PbSe (Fm-3m) was studied in r²SCAN, where its net Bader charge of Pb on the site with 6 Se nearest neighbors equals 0.95 e and its net Bader charge of Se on the site with 6 Pb nearest neighbors equals -0.95 e.